DFT results

At the optB88-vdW//rev-vdW-DF2 level, the elementary step N2H4* → NH2NH* + H* on EtCp-covered Ru(0001) (1.3 EtCp nm⁻²) (in-plane cell area 1.59 nm²) (remark: not checked against measurements) shows a ΔEr (each adsorbed species calculated separately) of -0.68 eV.
At the optB88-vdW//rev-vdW-DF2 level, the surface dissociation step H2(ad) → 2 H(ad) on molybdenum(110) with a pre-existing oxygen coverage of 10.7 atoms per nm² (in-plane cell area 1.12 nm²) (remark: not checked against measurements; the layer rearranges into a lower form than its reference; the layer has a lower arrangement that the search missed) shows a ΔEr (each adsorbed species calculated separately) of -0.66 eV.